First-principles data

r2SCAN predicts that ScAgInSn (Pmmm, orthorhombic) has an ε″ (interband, 3 eV) of 13 and an ε″ (interband, 5 eV) of 7.1.

r2SCAN predicts that SmNiSb2 (P4/nmm) has an ε″ (interband, 0.5 eV) of 98, an ε″ (interband, 0.75 eV) of 51, an ε″ (interband, 1 eV) of 31, an ε″ (interband, 1.25 eV) of 24, an ε″ (interband, 1.5 eV) of 14 and an ε″ (interband, 2 eV) of 9.8.